According to DFT (LDA), a (10-10)-oriented C1 N2 Zr6 surface (P-31m) (t_film = 4.9 Å) has an average DOS within approximately ±0.2 eV of the Fermi level of 0.915 states/eV per atom.
According to DFT (PBEsol), substitutional potassium on the strontium site (KSr) in Ca2 N4 Sr1 W1 (Pmn21) (1-in-4 replacement) has a calculated largest energy gap near the Fermi level of 2.715 eV and a calculated gap between the highest occupied and lowest unoccupied levels of 0.000 eV.
At the DFT (r2SCAN) level, a (100) film of La2ScGe2 (about 8 Å thick (on the ordered crystal's own axes), with Y for the outermost La) shows an average DOS within approximately ±0.2 eV of the Fermi level of 1.162 states/eV per atom.
At the DFT (PBEsol) level, BaPb2SrO4 (Cmmm) (remark: doubtful: the cell and its end members may not have kept one structure) shows a ΔH_mix relative to Ba3SrO4 (Cmmm) and Pb3SrO4 (Cmmm) of -35.00 meV per atom.
At the SCAN level, a two-dimensional crystal of I1 Si2 Te2 (P-1) (number of layers: 2) shows an electron affinity χ of 3.39 eV.
According to DFT (r2SCAN), Ta substituting for Ti in HfTiIr2Co2Zn2 (P-4m2) (1 in 4) has an average DOS within approximately ±0.4 eV of the Fermi level of 0.455 states/eV per atom.
At the BLYP+D3(BJ) level, a (110)-oriented ordered RbMg0.5Cd0.5F3 surface (Fm-3m) (t_film = 6.0 Å) shows a calculated bandgap energy of 3.31 eV.
According to PET-MAD-S 1.6 (machine-learned potential), a neutral vacant carbon site (VC) (site 5 of 6) in C6 Nb3 Si2 W1 (P3m1) (36-atom supercell, referenced to the pure elements) has a ΔEf of 1.41 eV.
At the DFT (r2SCAN) level, neutral antisite cobalt on the aluminum sublattice (CoAl) (next to 6 Al, 4 Ni and 4 Ru) in Al6 Co1 Ni2 Ru3 (Amm2) (calculated in a cell of 24 atoms) shows an average nearest-neighbor outward relaxation at the defect site of -0.006 Å and a largest displacement of a host atom of 0.023 Å.
At the DFT (r2SCAN) level, Co7 Ir4 Mn1 W4 (Cm) (small pair separation) (remark: doubtful) shows an average DOS within approximately ±0.4 eV of the Fermi level of 0.601 states/eV per atom, an electron spin polarization in an energy window around EF of 1.78 %, a total spin moment per cell of 13.75 μ_B and a highest spin moment of any atom of 3.181 μ_B.
At the SOGGA11 level, Cr1 Ir4 Ti8 V3 (Pm-3m) (remark: doubtful: it includes the strain energy of another functional's geometry) shows a heat of formation of -0.51 eV per atom.
At the DFT (r2SCAN) level, a neutral vacant thallium site (VTl) in Cl3 Sn1 Tl1 (R-3) (calculated in a cell of 30 atoms) shows a total spin moment per cell of 1 μ_B and a highest spin moment of any atom of 0.244 μ_B.